Computed values

the RPA on formation and cohesion (on r2SCAN's orbitals) run on Sr2MgP2 (Cmc2_1) finished: E_coh (RPA) = 3.45 eV per atom, compound formation energy from RPA total energies = -1.22 eV per atom
the RPA on formation and cohesion (on r2SCAN's orbitals) run on RuTa3S8 (Imm2) finished: E_coh (RPA) = 5.37 eV per atom, compound formation energy from RPA total energies = -0.98 eV per atom